Calculated properties

Crystal; System; Theory; Remark; Harmonic wave number of the lowest-energy mode in the band [cm-1]; Harmonic frequency ω of the band's highest-frequency mode [cm-1]
α-cristobalite SiO2(101) surface with 4.9 single silanol groups per nm²; band of the umbrella of CH3 bonded to Si (3 modes per cell) at the reacting site before the step O-SiMe3* + [AlMe2(OiPr)]2 → O-Al2Me3(OiPr)2* + SiMe4 (earlier: SiMe3(NMe2) binds at O-H and loses NMe2 as HNMe2), supercell cross-section 1.6 nm²; r²SCAN+rVV10; such values missed their lab check in r2SCAN+rVV10; 1268; 1279